Calculated properties

OH-terminated amorphous Al$_{2}$O$_{3}$ (7.2 OH nm⁻²), Al atom (in C6H19AlN3; bonded to 3 N, and to O of the surface) of reacted Al(NMe2)3 (turned into C6H19AlN3 (with H from the slab, on Al and O)), adsorbate coverage of 0.90 per nm² by PBEsol ΔSCF on r2SCAN+rVV10 geometries (remark: its lab check passed, but had no case like this; one small patch, and a learned potential made the glass; the surface is metastable, as it has a lower form; its calibration, in a metal, may not carry over; other products may be lower) → core-level Al 2p3/2 binding energy (from the vacuum level of the adsorbate-free surface, calibrated to one measured line) 79.05 eV
bare (110) face of RuAl, surface Al atom (bonded to 6 Ru and Al, and to N and Si of the adsorbate; 0.2 Å above the adsorbate-free surface's top heavy atom) beside reacted SiH3(NEt2) (split into C4H11NSi (on Al and Ru) and 2 × H (on Ru)), adsorbate coverage of 1.00 per nm² by RPBE ΔSCF on r2SCAN+rVV10 geometries (remark: its lab check passed, but had no case like this; its calibration, in a metal, may not carry over; other products may be lower) → core-level Al 2p3/2 binding energy (from the Fermi level, calibrated to one measured line) 72.34 eV
bare (110) face of NiAl, Al atom (bonded to 3 C, and to 2 Ni and Al of the surface) of intact adsorbed AlMe3, adsorbate coverage of 1.08 per nm² by PBEsol ΔSCF on r2SCAN+rVV10 geometries (remark: its lab check passed, but had no case like this; its calibration, in a metal, may not carry over) → core-level Al 2p3/2 binding energy (from the Fermi level, calibrated to one measured line) 72.37 eV